DFT results

r²SCAN ΔSCF on r²SCAN+rVV10 geometries predicts that an O atom (bonded to C and Al, and to Ru of the surface) of intact adsorbed AlMe2(OiPr) on (2×2)-O_hcp/Ru(0001) at θ_O = 0.25 (surface coverage 0.99 nm⁻²) (remark: its lab check passed, but had no case like this) has an O 1s BE (vs. EF, one-point calibration to experiment) of 530.72 eV. r²SCAN+rVV10 predicts that a vacuum-separated ZrO2 (-101) slab containing 8 cation layers and constructed from the monoclinic structure (space group P21/c) (per face and per 35 Å² cell: 2 O exchanged, each for 2 F) (remark: not checked against measurements) has an average Bader charge on the cations of cation plane 1, counting inwards from the surface (mean of the two sides) of 2.71 e, an average Bader charge on the cations of cation plane 2, counting inwards from the surface (mean of the two sides) of 2.70 e, an average Bader charge on the cations of cation plane 3, counting inwards from the surface (mean of the two sides) of 2.67 e and an average Bader charge on the cations of cation plane 4, counting inwards from the surface (mean of the two sides) of 2.68 e. transition-state theory on HSE06-D3(BJ)//r²SCAN+rVV10 predicts that the reaction O-[C5H13O2Si]* + Hf(MeCp)2Me(OMe) → O-Hf(MeCp)2(OMe)* + [C5H13O2Si]Me* (Hf(MeCp)2Me(OMe) = methoxo(methyl)bis(methylcyclopentadienyl)hafnium) at a full inhibitor layer of trimethoxy(propyl)silane (bound by Si(nPr)(OMe)3 + H* → SiC5H13O2* + CH4O; 2.5 per nm²), less one molecule per cell, on amorphous HfO2 with 6.7 OH per nm² (1.19 nm² cell, gas at 10 Pa) (remark: not checked against measurements; a spectator ligand has slipped on or left its metal; an unconfirmed saddle; one patch of a glass that a learned potential made; the product can fall back, so it assumes a further step that takes 1 s; with estimated vibrations) has a log10 of the net rate per site in s⁻¹ at 150 °C, ignoring competing reactions of -17.8, a log10 of the net rate per site in s⁻¹ at 250 °C, ignoring competing reactions of -17.6 and a log10 of the net rate per site in s⁻¹ at 350 °C, ignoring competing reactions of -17.5. HSE gives one added water molecule (whole or as two hydroxyls) in amorphous Ga-Zn oxide (Ga:Zn = 1:1) (at a site beside a void where it rests at charge 0 as two hydroxyls, with O bonded to Zn at 1.93 Å, Zn at 2.00 Å, Zn at 2.10 Å, and O bonded to Zn at 1.90 Å) (remark: a learned potential made the glass; not checked against measurements, and a related check on crystals missed; one site in one model) an energy change on splitting the molecule into two hydroxyl groups of -0.05 eV. r²SCAN-D4/SMD//B3LYP-D4 gives the aqueous cleavage of the Si-N bond of SiF3-NHSi(OH)3 (a cluster model of silicon nitride) by HF with H3O⁺ (3 further explicit waters, etchant at 1 mol/L, its parts already together, associative path) (remark: this method missed its lab check; ωB97M-V's Si-N barriers are far below those from measured etch rates) a Gibbs free energy barrier at 25 °C (largest rise from the reactants or any preceding minimum) of 33.7 kJ mol⁻¹ and a log10 of the pseudo-first-order Eyring rate constant per bond in s⁻¹ at 25 °C and 1 mol/L preassociated etchant of 6.9. r²SCAN gives Pca21-phase ZrO2 containing Ge on 12.5% of the cation sites, the dopants grouped on adjacent sites (fully relaxed Zr28Ge4O64 supercell, single-domain, x_1 along the long axis and x_3 along P, with P referenced to fluorite) (remark: not checked against measurements) an elastic modulus C44 of 80 GPa, an elastic modulus C55 of 39 GPa and an elastic modulus C66 of 93 GPa. HSE06 ΔSCF on r²SCAN+rVV10 geometries gives a surface Si atom (bonded to 4 Si, and to Zr of the adsorbate; 1.5 Å below the adsorbate-free surface's top heavy atom) beside reacted ZrCl4 (split into Cl2Zr (on Si) and 2 × Cl (on Si)) on Si(100)-p(2×2) (clean, buckled dimers) (surface coverage 0.85 nm⁻²) (remark: its lab check passed, but had no case like this; other products may be lower) an EB(Si 2p3/2) (adsorbate-free surface E_vac = 0, calibrated to one experimental line) of 104.32 eV and a Si 2p3/2 relative binding energy (substrate line set to zero) of 0.03 eV. PBE0-D3(BJ)//ωB97X-D3(BJ) predicts that the product complex of the gas-phase ligand exchange ZnCl2 + AlI3 → ZnClI + AlClI2 (singlet) (remark: not checked against measurements) has a ΔH_298 with respect to the isolated reactants of -157.2 kJ mol⁻¹. ωB97M-V/C-PCM//B3LYP-D4 gives the aqueous cleavage of the Ga-P bond of Ga(OH)2(H2O)-PH2 (a cluster model of GaP) by HF (3 further explicit waters, etchant at 1 mol/L, a path on which the metal first binds the new group) (remark: this method missed its lab check; includes the metal's uptake of water; the metal may hold too few waters) a ΔG(separated reactants → reactant complex) at 25 °C of -18.3 kJ mol⁻¹, a Gibbs energy of the first transition state relative to the separated reactants (Ga-F forms, Ga-O breaks and 3 H transfers, 25 °C) of 15.1 kJ/mol, a relative free energy ΔG of IM1 at 25 °C (bond still intact, new ligand other than water at the metal centre, separated reactants taken as zero) of -43.2 kJ mol⁻¹, a free energy of the hydrogen-transfer transition state TS2 with respect to the isolated reactants at 25 °C of 33.2 kJ mol⁻¹, a relative Gibbs energy ΔG of INT2 (bond uncleaved, incoming non-water group bound to the metal, 25 °C, separated reactants as zero) of -24.3 kJ mol⁻¹ and a Gibbs free energy of the product complex relative to the separated reactants at 25 °C of -36.7 kJ mol⁻¹. r²SCAN+rVV10 predicts that polar orthorhombic (Pca21) ZrO2 with Ge on 6.25% of the cation sites ((001) film at -2% biaxial strain, one quasi-random Zr30Ge2O64 cell) (remark: not checked against measurements) has an a-axis lattice constant of 5.190 Å, a lattice constant b of 4.941 Å and a lattice constant c of 5.133 Å. r²SCAN+rVV10 gives Hf0.5Zr0.5O2 with the monoclinic P21/c structure, Ga acceptors on 6.25% of the cation sublattice, O-site vacancies (1.56%) providing charge compensation (in-plane lattice fixed to the polar phase's (001) plane at +1% biaxial strain, most stable orientation of this phase, one Hf15Zr15Ga2O63 special quasirandom structure) a CN_eff(O) of 3.4 and a mean bond length around O of 2.114 Å. LC-ωPBE-D3(BJ)/SMD//B3LYP-D4 predicts that the aqueous cleavage of the Ge-Si bond of GeH2(OH)-SiH3 (a cluster model of SiGe) by F⁻ (3 further explicit waters, etchant at 1 mol/L, associative path) (remark: this method missed its lab check; the change with temperature is unreliable; ωB97M-V's barriers for Ge and SiGe are far above those from measured etch rates) has a log10 k (Eyring, per bond, k in s⁻¹, 80 °C, 1 M etchant) of -11.5. ωB97M-V//ωB97X-D3(BJ) predicts that the gas-phase reaction Al(CH3CH(CH3)O)(CH3)2 + SiF(OH)(OSiH3)2 → Al(OSiF(OSiH3)2)(CH3CH(CH3)O)(CH3) + CH4 (second reactant: a molecular model of a silanol beside a fluoride; surface modeled: silica) (remark: not checked against measurements) has an activation enthalpy at 298 K relative to the separated reactants on the singlet surface of -40.6 kJ mol⁻¹. RPBE predicts that the (43-71) twin boundary in WC-type TaN (remark: not checked against measurements; a lower structure may exist) has an interfacial energy of the grain boundary of 2.455 J m-2. r²SCAN + SOC gives SrRu2Ge2 (I4/mmm) (r2SCAN structure) a Fermi velocity averaged over the Fermi surface of 4.24 ×10⁵ m/s. r²SCAN-D4//ωB97X-D3(BJ) predicts that the gas-phase ion-pair dissociation e⁻ + HfHCl → HfCl⁺ + H⁻ + e⁻ (remark: not checked against measurements) has a reaction threshold energy from thermochemistry at 0 K of 9.16 eV.